Calculated properties

crystal & space group & case & functional & remark & result \\
\hline
NbWTe4 & - & sheet, under +3% of biaxial strain in its plane & r²SCAN & - & work function 5.07 eV \\
HfSnZr2O8 & - & sheet & HSE & doubtful: it includes the strain energy of another functional's geometry & energy of mixing from HfZrO4 and SnZrO4 as such sheets 13.77 meV/atom \\
TiHf2NbO8 & C2/m & neutral Hf vacancy, 36-atom cell, from the pure elements & r²SCAN & doubtful: it includes the strain energy of another functional's geometry & formation energy 7.51 eV \\
Hf₂CN & #123 & - & PET-OMAD-S (machine-learned potential) & - & energy of mixing from HfN and HfC in the Fm-3m structure -77.86 meV/atom \\